{"compound": "Zn3Ti4Mo3O20", "space_group": "P2/c", "system": "gap: own, wavelength: 589, thickness: 500", "method": "r2SCAN with independent particles and r2SCANh's gap, at 589 nm", "real part of the refractive index at 589 nm (provided the direct gap exceeds the photon energy)": 2.53, "birefringence at 589 nm (if below the direct band gap)": 0.232}
{"compound": "ordered Hf0.3Ti0.7O2", "space_group": "P2/c", "system": "gap: HSE06, wavelength: 589, thickness: 500", "method": "r2SCAN with independent particles and HSE06's gap, at 589 nm", "real part of the refractive index at 589 nm (provided the direct gap exceeds the photon energy)": 2.36, "birefringence at 589 nm (if below the direct band gap)": 0.151}
{"compound": "Cu4Mg2HfTiO8", "space_group": "C2", "system": "gap: HSE06, wavelength: 589, thickness: 500", "method": "r2SCAN with independent particles and HSE06's gap, at 589 nm", "real part of the refractive index at 589 nm (provided the direct gap exceeds the photon energy)": 2.41, "birefringence at 589 nm (if below the direct band gap)": 0.149}
{"compound": "YTa2O5N", "space_group": "Pc", "system": "gap: HSE06, wavelength: 589, thickness: 500", "method": "r2SCAN with independent particles and HSE06's gap, at 589 nm", "real part of the refractive index at 589 nm (provided the direct gap exceeds the photon energy)": 2.31, "birefringence at 589 nm (if below the direct band gap)": 0.019}
{"compound": "Sn4O7", "space_group": "P4_2/m", "system": "gap: G0W0, wavelength: 589, thickness: 500", "method": "r2SCAN with independent particles and G0W0's gap, at 589 nm", "real part of the refractive index at 589 nm (provided the direct gap exceeds the photon energy)": 2.22, "birefringence at 589 nm (if below the direct band gap)": 0.258}
{"compound": "Ta2O3Br3", "space_group": "Amm2", "system": "gap: G0W0, wavelength: 589, thickness: 500", "method": "r2SCAN with independent particles and G0W0's gap, at 589 nm", "real part of the refractive index at 589 nm (provided the direct gap exceeds the photon energy)": 1.95, "birefringence at 589 nm (if below the direct band gap)": 0.185}